Simulation summary

Formula	Symmetry	Case	Theory	Result	experiment
RuO$_4$ (ruthenium tetroxide)	C2/c	-	PBE0	theoretical smallest direct gap 4.305 eV	-
AlBiF$_6$	R$\bar{3}$	-	r2SCAN+D3(BJ)	theoretical smallest direct gap 6.035 eV	-
Ga$_8$Se$_5$S$_3$	P3m1	-	DD-r2SCANH	theoretical smallest direct gap 2.362 eV	-
AlCsS$_2$	C2/c	-	HSE	theoretical smallest direct gap 4.511 eV; hole mass (harmonic mean over directions) 1.899 m_e	-
Al$_6$BAs$_7$	R3m	-	HSE	theoretical smallest direct gap 1.136 eV	-
TiHf$_3$S$_8$	-	free-standing 2D crystal, both in-plane lattice constants changed by -3%	HISS	theoretical smallest direct gap 1.639 eV	-
Cs$_2$SeI$_6$	Fm$\bar{3}$m	-	WC	theoretical smallest direct gap 1.098 eV	-
C$_{30}$H$_{32}$N$_2$O$_2$	P$\bar{1}$	P = 1 GPa	rVV10	theoretical smallest direct gap 0.791 eV	-
CTe$_2$ (carbon ditelluride)	P4$_2$/mnm	-	HSE06+D3(BJ)	theoretical smallest direct gap 2.094 eV	-
AlScMgTe$_4$	I$\bar{4}$	-	GLLB-SC	theoretical smallest direct gap 2.990 eV	-
Y2SiCrO8	I-4	-	HSE	theoretical smallest direct gap 2.334 eV; hole mass (harmonic mean over directions) 3.763 m_e	-
AgBaN	C2/c	uniaxially strained by -1.2% along [010]	HSE	theoretical smallest direct gap 1.167 eV	-
C$_{26}$H$_8$Br$_2$F$_{14}$N$_2$O$_4$	P$\bar{1}$	-	r2SCAN+rVV10	theoretical smallest direct gap 1.930 eV	-
C$_5$H$_7$N$_{11}$O$_6$	P$\bar{1}$	P = 4 GPa	HSE06+D3(BJ)	theoretical smallest direct gap 2.998 eV	-
chalcopyrite silver gallium sulfide	-	biaxial ε$_∥$ = +2.4%, (100) plane	r2SCAN0	theoretical smallest direct gap 3.130 eV; median energy of the optical transitions 7.954 eV	unstrained AgGaS2 (chalcopyrite, I-42d): band gap = 2.75 eV
Ga$_4$InPAs$_4$	R3m	P = 4 GPa	GGA-PBEsol	theoretical smallest direct gap 0.319 eV	-
Pb$_2$MoO$_5$ (dilead molybdate)	I4mm	-	GW (G₀W₀@HSE06)	theoretical smallest direct gap 4.359 eV	-
Hg$_3$BeS$_4$	P$\bar{4}$3m	biaxial ε$_∥$ = +2.4%, (001) plane	vdW-DF3-opt1	theoretical smallest direct gap 0.339 eV	-
TaAuF$_6$	R$\bar{3}$	-	HSE	theoretical smallest direct gap 3.909 eV	-
C10H12N2	P21/c	at 1.5 GPa	GW (G₀W₀@r2SCAN)	theoretical smallest direct gap 6.221 eV	-
AgNaO$_2$	Pmmm	-	HSE12	theoretical smallest direct gap 2.916 eV; hole mass (harmonic mean over directions) 1.770 m_e	-
Ge$_3$SbO$_4$F$_3$	P1	keeping the Ge$_3$PO$_4$F$_3$ lattice	GW (G₀W₀@HSE06)	theoretical smallest direct gap 4.983 eV	-
KPH	P1	-	r²SCAN	theoretical smallest direct gap 2.306 eV	-
Zn$_3$Hg$_4$MgSe$_8$	P3m1	keeping the MgHg$_4$Zn$_3$S$_8$ lattice	HSE	theoretical smallest direct gap 1.184 eV	-
HfMgF$_6$	P$\bar{3}$1c	-	HSE	theoretical smallest direct gap 10.13 eV; median energy of the optical transitions 15.97 eV	-
Ga$_4$Se$_3$S	P6$_3$mc	-	AK13	theoretical smallest direct gap 2.264 eV	-
BiAc$_2$Li$_4$Na$_2$Sb$_3$	Cm	-	SOGGA	theoretical smallest direct gap 0.229 eV	-
GeTiO$_3$	P4mm	P = 8 GPa	AM05	theoretical smallest direct gap 2.439 eV	-
Cd3Zn4SSe6	Cm	-	HSE	theoretical smallest direct gap 1.911 eV	-
C2I4O2Pt2	C2/c	-0.8% biaxial strain in the (010) plane	sX-LDA	theoretical smallest direct gap 2.163 eV	-
C$_8$H$_{26}$Al$_2$N$_4$	P$\bar{1}$	P = 3 GPa	vdW-DF	theoretical smallest direct gap 4.218 eV	-
InCuSi$_2$O$_6$	R3	-	PBEsol+D3	theoretical smallest direct gap 0.615 eV	-